Computed values

NaTaOCl4, neutral Ta vacancy in a sheet, 28-atom cell
functional: r2SCAN
height between the outermost atoms: 4.962 Å
largest shift of a host atom: 2.338 Å

Mn2GeI6, neutral Mn vacancy in a sheet, 36-atom cell
functional: r2SCAN
remark: not the ground state
height between the outermost atoms: 3.349 Å
mean outward shift of the defect site's first shell of neighbours: 0.084 Å
largest shift of a host atom: 0.174 Å

SnPt3S2Se6, neutral Se vacancy (site 6 of 6) in a sheet, 36-atom cell
functional: HSE06
height between the outermost atoms: 3.109 Å
mean outward shift of the defect site's first shell of neighbours: -0.003 Å
largest shift of a host atom: 0.087 Å

SiSbSe3, neutral Sb vacancy in a sheet, 30-atom cell
functional: r2SCAN
height between the outermost atoms: 3.694 Å
mean outward shift of the defect site's first shell of neighbours: -0.095 Å
largest shift of a host atom: 0.329 Å

TiS₂, Ta substitutional on Ti in a sheet, 6.25% Ta-doped
functional: r2SCAN
height between the outermost atoms: 2.846 Å
mean distance from the doped site to its 6 nearest neighbours: 2.443 Å
change in area per atom: -0.149 %

Nb₂CSSe, neutral vacancy on the S sublattice in a sheet, 35-atom supercell
functional: r2SCAN
height between the outermost atoms: 5.784 Å
mean outward shift of the defect site's first shell of neighbours: 0.130 Å
largest shift of a host atom: 0.141 Å

In₂TeS, neutral vacancy on the Te sublattice in a sheet, 36-atom supercell
functional: r2SCAN
height between the outermost atoms: 5.438 Å
mean outward shift of the defect site's first shell of neighbours: -0.376 Å
largest shift of a host atom: 0.444 Å

GeSb₂Te₄, neutral antisite Ge on the Te sublattice (next to 3 Sb) in a sheet, 28-atom supercell
functional: r2SCAN
height between the outermost atoms: 11.18 Å
mean outward shift of the defect site's first shell of neighbours: -0.230 Å
largest shift of a host atom: 0.250 Å

LaHI₂, neutral vacancy on the La sublattice in a sheet, 64-atom supercell
functional: HSE06
height between the outermost atoms: 4.389 Å
mean outward shift of the defect site's first shell of neighbours: -0.316 Å
largest shift of a host atom: 0.316 Å

ReSeTe, neutral vacancy on the Se sublattice (site 1 of 2) in a sheet, 36-atom supercell
functional: HSE06
height between the outermost atoms: 3.883 Å
mean outward shift of the defect site's first shell of neighbours: 0.000 Å
largest shift of a host atom: 0.200 Å

Hf4S7Se, neutral S vacancy (site 4 of 7) in a sheet, 36-atom cell
functional: PBEsol
height between the outermost atoms: 3.133 Å
mean outward shift of the defect site's first shell of neighbours: 0.361 Å
largest shift of a host atom: 0.379 Å

ScSeCl, neutral vacancy on the Se sublattice in a sheet, 36-atom supercell
functional: r2SCAN
height between the outermost atoms: 5.500 Å
mean outward shift of the defect site's first shell of neighbours: 0.110 Å
largest shift of a host atom: 0.153 Å